Simulation summary

Cl₅H₆SeSi₂Ta [Cmc2₁, orthorhombic]
functional: LDA
remark: doubtful: it includes the strain energy of another functional's geometry
heat of formation: -0.7 eV atom⁻¹